DFT results

formula  case  method  remark  result
clean Cu(111) single-crystal surface  ordered monolayer of the phosphonic acid C12H27O3P (R-PO(OH)2 → RPO3H* + ½ H2, R = dodecyl), 5.21 molecules per nm², 2 per cell  optB88-vdW on rev-vdW-DF2 geometries  not checked against measurements  reaction energy per molecule relative to the uncoated surface and gas-phase molecules (negative = favorable) -2.79 eV
bare Co(0001)  ordered monolayer of the alcohol C4H10O (R-OH → RO* + ½ H2, R = butyl), 5.44 molecules per nm², 2 per cell  r2SCAN+rVV10 on rev-vdW-DF2 geometries  not checked against measurements  reaction energy per molecule relative to the uncoated surface and gas-phase molecules (negative = favorable) -1.06 eV; work function of the surface without the monolayer 5.11 eV
alpha-phase Al2O3 with a clean exposed (0001) plane  ordered monolayer of the carboxylic acid C13H26O2 (R-COOH → RCOO* + H*, R = dodecyl, H* on a surface anion), 5.11 molecules per nm², 1 per cell  r2SCAN+rVV10 on rev-vdW-DF2 geometries  not checked against measurements  reaction energy per molecule relative to the uncoated surface and gas-phase molecules (negative = favorable) -3.18 eV
pristine (101) face of TiO2 in the anatase structure  ordered monolayer of the thiol C11H24OS (R-SH → RS* + H*, R = 11-hydroxyundecyl, H* on a surface anion), 2.58 molecules per nm², 1 per cell  BEEF-vdW on rev-vdW-DF2 geometries  not checked against measurements; protons moved, so the layer isn't quite the equation's product  reaction energy per molecule relative to the uncoated surface and gas-phase molecules (negative = favorable) -1.36 eV
clean Mo(110) single-crystal surface  ordered monolayer of the phosphonic acid C12H27O3P (R-PO(OH)2 → RPO3H* + ½ H2, R = dodecyl), 3.58 molecules per nm², 1 per cell  rev-vdW-DF2  not checked against measurements  reaction energy per molecule relative to the uncoated surface and gas-phase molecules (negative = favorable) -3.60 eV; SAM formation energy per area vs the unfunctionalized surface and gas-phase precursor (favorable when negative) -12.9 eV/nm²; work function of the surface without the monolayer 4.86 eV
clean (-111) surface of monoclinic HfO2  ordered monolayer of the thiol C12H10S (R-SH → RS* + H*, R = biphenyl-4-yl, H* on a surface anion), 2.29 molecules per nm², 1 per cell  optB88-vdW on rev-vdW-DF2 geometries  not checked against measurements  reaction energy per molecule relative to the uncoated surface and gas-phase molecules (negative = favorable) -2.59 eV
clean (-111) surface of monoclinic ZrO2  ordered monolayer of the carboxylic acid C19H38O2 (R-COOH → RCOO* + H*, R = octadecyl, H* on a surface anion), 4.51 molecules per nm², 2 per cell  optB88-vdW on rev-vdW-DF2 geometries  not checked against measurements  reaction energy per molecule relative to the uncoated surface and gas-phase molecules (negative = favorable) -4.11 eV
H-passivated Si(100)-2×1 surface with H–Si–Si–H dimers  ordered monolayer of the alkene C14H25F3 (Si-H* + R-CH=CH2 → Si-CH2CH2R*, R = 12,12,12-trifluorododecyl), 3.38 molecules per nm², 2 per cell  r2SCAN+rVV10 on rev-vdW-DF2 geometries  not checked against measurements  reaction energy per molecule relative to the uncoated surface and gas-phase molecules (negative = favorable) -2.45 eV
clean Pt(111) single-crystal surface  ordered monolayer of the thiol C8H18S (R-SH → RS* + ½ H2, R = octyl), 4.28 molecules per nm², 2 per cell  rev-vdW-DF2  not checked against measurements  reaction energy per molecule relative to the uncoated surface and gas-phase molecules (negative = favorable) -2.13 eV; SAM formation energy per area vs the unfunctionalized surface and gas-phase precursor (favorable when negative) -9.1 eV/nm²; work function of the surface without the monolayer 5.99 eV
bare Ru(0001)  ordered monolayer of the carboxylic acid C13H26O2 (R-COOH → RCOO* + ½ H2, R = dodecyl), 4.54 molecules per nm², 2 per cell  r2SCAN+rVV10 on rev-vdW-DF2 geometries  not checked against measurements  reaction energy per molecule relative to the uncoated surface and gas-phase molecules (negative = favorable) -2.52 eV; work function of the surface without the monolayer 5.16 eV
clean W(110) single-crystal surface  ordered monolayer of the thiol C7H8S (R-SH → RS* + ½ H2, R = benzyl), 3.54 molecules per nm², 1 per cell  rev-vdW-DF2  not checked against measurements  reaction energy per molecule relative to the uncoated surface and gas-phase molecules (negative = favorable) -2.89 eV; SAM formation energy per area vs the unfunctionalized surface and gas-phase precursor (favorable when negative) -10.2 eV/nm²; work function of the surface without the monolayer 5.09 eV
4H-SiC(0001), with one OH on each top Si atom  ordered monolayer of the silanetriol C12H28O3Si (O-H* + R-Si(OH)3 → O-Si(OH)2R* + H2O, R = dodecyl), 4.88 molecules per nm², 2 per cell  rev-vdW-DF2  not checked against measurements; on the hexagonally stacked one of this polytype's two terraces; the silanes aren't cross-linked  reaction energy per molecule relative to the uncoated surface and gas-phase molecules (negative = favorable) -0.78 eV; SAM formation energy per area vs the unfunctionalized surface and gas-phase precursor (favorable when negative) -3.8 eV/nm²